Calculated properties

We ran optB86b-vdW on the (010) facet of orthorhombic Na₃PN₂O₆ (space group Imm2, orthorhombic) (d_slab = 15.7 Å) and found that its electron affinity χ is 3.09 eV.